Simulation summary

[r2SCAN+rVV10] CoCrO₄ in #63: shear elastic modulus = 52 GPa, Young's modulus (Y) = 130 GPa
[PBE] EuRe4Si2 in Cmmm: volume per atom = 17.2 Å3/atom